When AsGa₃In₃P₅ (Pm) is calculated with PBEsol, the empirically estimated Vickers hardness is 4.329 GPa, the longitudinal sound velocity v_l (polycrystalline) is 4.836 km s⁻¹, the transverse acoustic velocity v_T in polycrystalline form is 2.533 km s⁻¹ and the Debye temperature from elastic constants is 291.4 K.